First-principles data

DD-r2SCAN predicts that N_{O} in α-Al2O3 (R-3c) (spin magnetic moments of 0 and 1 μB in charge states +3 and +2, respectively) (remark: it has rearranged away from the named sites; a lower electronic state was found; such barriers missed their lab check, and real ones can be far lower) has an electron capture barrier from Marcus theory (initial charge state +3) of 0.99 eV, a ΔEb for hole capture, q = +2 (classical, from potential energy curves along the configuration coordinate) of 0.26 eV and a ΔEb for h⁺ capture (Marcus), initial charge state +2 of 0.35 eV.

transition-state theory on ωB97M-V//r2SCAN+rVV10 gives the ligand transfer F* + CCl4 → Cl* + CFCl3, which hands Cl to a top Hf atom (originally bonded to 5 F and 3 O) on fluorinated monoclinic HfO2(-111) surface at a F coverage of 18.3 nm⁻² (A = 1.31 nm² per surface cell) (remark: r2SCAN+rVV10 missed its lab check on barriers; a lower path may exist; the products lie above the transition state; the starting site has a lower form; the surface is metastable, as it has a lower form) a log10 of the rate per vacant site in s⁻¹ for barrier crossing from the gas phase, 1 Torr and 150 °C of -6.7, a log10 of the rate per vacant site in s⁻¹ for barrier crossing from the gas phase, 1 Torr and 250 °C of -5.1, a log10 of the rate per vacant site in s⁻¹ for barrier crossing from the gas phase, 1 Torr and 350 °C of -4.0, a log10 of the rate coefficient in s⁻¹ for crossing the activation barrier from the adsorbed state, 150 °C of -1.2, a log10 of the rate coefficient in s⁻¹ for crossing the activation barrier from the adsorbed state, 250 °C of 1.4 and a log10 of the rate coefficient in s⁻¹ for crossing the activation barrier from the adsorbed state, 350 °C of 3.1.

r2SCAN molecular dynamics predicts that the recoil ejection of Cl from the surface of initially adsorbate-free Mo(100) slab with Cl added at an areal density of 5.1 nm⁻² (outward normal impulse on an outermost chlorine atom bound to the surface via 2 molybdenum neighbors, 0.79 nm² simulation cell at 0 K) (remark: not checked against measurements) has an estimated kinetic energy remaining in the outward motion of Cl once free of the surface, given a recoil of 4.962 eV of 0.20 eV and an estimated kinetic energy remaining in the outward motion of Cl once free of the surface, given a recoil of 6.799 eV of 2.05 eV.

RPBE at r2SCAN's lattice gives an In_{Sn}-N_{O} pair in rutile SnO2 (charge +4, C1 symmetry, local vibrational mode: the 3rd highest of 4) (remark: its lab check passed, but had no case like this; may lie within the host's longitudinal optical band) a harmonic wavenumber of 799 cm⁻¹.

r2SCAN+rVV10 predicts that the band of the bend of CH bonded to two C and Pt (mixed with the rock of CH3 bonded to Pt; the 5th highest in wavenumber of 5 such; 3 modes per cell) at the reacting site after the step Pt(MeCp)Me3 → C9H15Pt* + H* (Pt(MeCp)Me3 dissociates at a C-H bond of the ring's methyl) on Ru(0001) with 0.25 ML of O in hcp hollows, (2×2) (A_cell = 1.0 nm²) (remark: such values missed their lab check in r2SCAN+rVV10; the product may have lower forms) has an intensity-weighted band centre (harmonic) of 810 cm⁻¹ and a harmonic frequency of the deuterated isotopologue (D replacing H) of 616 cm⁻¹.

r2SCAN+rVV10 predicts that a C atom (bonded to H, 2 C and Mg; one of 4 alike) of intact adsorbed MgCp2 on bare GaN(10-10) (coverage 1.01 per nm²) (remark: partly dissociated, with a bond stretched by over 18%) has a d_C-H of 1.09 Å, a lower end of the C–C bond-length range of 1.40 Å, a longest C–C bond length of 1.43 Å, a d_C-Mg of 2.34 Å and a height relative to the topmost heavy atom of the surface before adsorption of 3.0 Å.

DFT (r2SCAN) gives interstitially incorporated Ti in amorphous La2O3 (q = +4 e, averaged over the simulation cells) (remark: a learned potential made the glass) a Bader net charge qB of Ti at the initial site of the migration path of 2.25 e, a total magnetization at the starting point of the migration path of 0.0 Bohr magnetons, a NN distance of Ti (initial state, IS, of the migration path) of 1.81 Å and a glass strain energy at the initial minimum of the migration path of 7.06 eV.

r2SCAN+rVV10 gives a shorted metal-ferroelectric-metal structure of Pca2_1 Hf0.5Zr0.5O2(001) with O-terminated IrO2(100) as top and bottom electrodes (8 cation planes thick, ordered alloy, rutile IrO2 strained to fit the film, abrupt single-domain model, polarization counted from cubic fluorite, with 1/2 N added for each outermost cation at its top interface, polarized toward the top interface) (remark: not checked against measurements) a polarisation along the film normal at mid-thickness as a proportion of its bulk value of 86 %.

r2SCAN with half a core hole gives an O atom (neighbours Ga at 1.86 Å (which has 4 O), Ga at 1.96 Å (5 O), In at 2.24 Å (6 O), Ga at 2.33 Å (5 O)) in amorphous mixed oxide of indium, gallium and zinc in the atomic proportions 2:1:3 (defect-free quenched configuration #1, spectral broadening 1 eV, measured ZnO peak used as the energy calibration standard) (remark: such values missed their lab check; a learned potential made the glass) a rising-edge energy at 0.25 Mb in the O K-edge absorption spectrum of 532.42 eV, an intensity-weighted mean energy of the O K-edge absorption (528–548 eV) of 538.70 eV, a 1st peak energy in O K-XANES (of 2 peaks) of 535.0 eV and a photon energy of O K-edge absorption peak 2 of 2 of 541.3 eV.

RPBE at r2SCAN's lattice gives a Sc_{Al}-N_{i} pair in wurtzite AlN (charge +1, Cs symmetry, local vibrational mode: the only one, mainly a stretch of N-N) a harmonic wavenumber of 1544 cm⁻¹.

r2SCAN+rVV10 predicts that the fluorinated anatase TiO2 (101) surface bearing 5.2 terminal F/nm² and 5.2 bridging F/nm², after 5.2 O/nm² were each substituted by 2 F (A = 1.16 nm² per surface cell) (remark: a rebuilt layer, which a real surface needn't reach) has a mean QTAIM (Bader) atomic charge of added F bonded to 2 Ti of -0.71 e and an average F-Ti distance for added F with 2 bonded Ti neighbors of 1.992 Å.

DFT (r2SCAN) predicts that a Nb_{Zr}-V_{O} pair in monoclinic ZrO2 (lowest-energy configuration for each charge state) (remark: not checked against measurements) has a transition level ε(0/−) measured from the VBM of 3.82 eV, a linear pressure coefficient of ε(0/-1) − E_VBM of 24 meV/GPa and a pressure coefficient of EC − ε(0/-1) of -23 meV/GPa.

harmonic transition-state theory on rev-vdW-DF2 predicts that the reaction CH* → C* + H* on Al-terminated Al3Ti(110) precovered with 10.7 C per nm² (lateral cell area: 1.4 nm²) (remark: this method missed its lab check on clean surfaces' barriers; the surface itself rearranges; the layer rearranges into a lower form than its reference; an adsorbed state may be short-lived; the layer has a lower arrangement that the search missed; counts from the reactant's rearranged layer; may include a further rebuilding of the surface) has a log10(kf/s⁻¹) at 200 °C of -0.3, a log10(kf/s⁻¹) at 300 °C of 2.0 and a log10(kf/s⁻¹) at 400 °C of 3.7.

HSE06-D3(BJ) predicts that the band of the O-H stretch of OH bonded to Si (one mode per cell) at the reacting site before the step O-SiMe3* + SiCl4 → O-SiCl3* + SiMe3Cl (earlier: SiMe3(NMe2) binds at O-H and loses NMe2 as HNMe2) on α-cristobalite SiO2(101) with 4.9 single silanols per nm² (1.6 nm² cell) (remark: not checked against measurements) has an IR intensity per cell with the field normal to the surface of 36 km/mol.

ωB97X-D3(BJ) gives the gas-phase conversion of W(CH3)6 to W(HCOO)(CH3)5 via protonolysis by HCOOH with release of CH4 a length of the reacting W–C bond in the first reactant of 2.13 Å, a Mayer bond order of the first reactant's reacting tungsten–carbon bond of 1.09, a Hirshfeld stockholder charge of the first reactant's tungsten atom of 0.64 e, an internuclear distance of the reacting H–O bond in the second reactant of 0.97 Å and a Mayer bond order in reactant 2 of the H–O bond involved in the reaction of 0.95.

ωB97M-V/SMD//B3LYP-D4 predicts that H3PO4-assisted hydrolysis of the Si-O bond of Si(CH2CH2CF3)(OH)2-OSiH3 in water (cluster model of a low-k film or silane monolayer) (extra explicit waters: 3, etchant: 1 M, mechanism: associative) (remark: this method missed its lab check; in ωB97M-V/SMD it lies below a neighboring minimum, so is no barrier from that side) has a ΔG of TS1 for Si-O bond formation at 25 °C with respect to the separate reactants of 73.3 kJ mol⁻¹ and a relative Gibbs energy of TS2 (hydrogen transfer, 25 °C, separated reactants as zero) of 91.0 kJ mol⁻¹.